When the gas-phase reaction InH3 → InH + H2 is calculated with transition-state theory on PBE0-D3(BJ) (remark: not checked against measurements), the log10 of the high-pressure rate constant in s⁻¹ (200 °C) is -9.7, the log10 of the high-pressure rate constant in s⁻¹ (300 °C) is -5.5 and the log10 of the high-pressure rate constant in s⁻¹ (400 °C) is -2.6.
We ran transition-state theory on CCSD(T)//PBE0-D3(BJ) on the gas-phase reaction Zr(iBu)(NMe2)3 → ZrH(NMe2)3 + Me2C=CH2 (remark: not checked against measurements) and found that its log10 of the high-pressure rate constant in s⁻¹ (200 °C) is -0.8, its log10 of the high-pressure rate constant in s⁻¹ (300 °C) is 1.6 and its log10 of the high-pressure rate constant in s⁻¹ (400 °C) is 3.4.
When the gas-phase reaction ZnMe(NEtMe) → ZnHMe + MeN=CHMe is calculated with transition-state theory on PBE0-D3(BJ) (remark: not checked against measurements), the log10 of the high-pressure rate constant in s⁻¹ (200 °C) is -5.1, the log10 of the high-pressure rate constant in s⁻¹ (300 °C) is -1.8 and the log10 of the high-pressure rate constant in s⁻¹ (400 °C) is 0.5.
When the gas-phase reaction W(NMe2)5 → WH(NMe2)4 + MeN=CH2 is calculated with transition-state theory on ωB97M(2)//PBE0-D3(BJ) (remark: not checked against measurements; the saddle lies below the separated products), the log10 of the high-pressure rate constant in s⁻¹ (200 °C) is -0.8, the log10 of the high-pressure rate constant in s⁻¹ (300 °C) is 1.7 and the log10 of the high-pressure rate constant in s⁻¹ (400 °C) is 3.5.